formula & symmetry & method & atomic volume [Å³/atom] \\
\hline
In2Sn2O5 & P-4m2, tetragonal & r2SCAN+rVV10 & 15.1 \\
Ta2RhZn & R-3m, rhombohedral & r2SCAN & 16.0 \\
Li3B4O6N & Cc, monoclinic & r2SCAN & 6.8 \\
Ti8Cr4InSn3 & P-43m, cubic & r2SCAN & 17.4 \\
HfO(CO3) & P-1 & r2SCAN+rVV10 & 11.6 \\
Ti2CrMn & Fm-3m, cubic & r2SCAN & 14.1 \\
BaMoO3 & P6_3/mmc, hexagonal & r2SCAN & 13.9 \\
Fe4Rh3Pd & P4/mmm & r2SCAN & 13.5 \\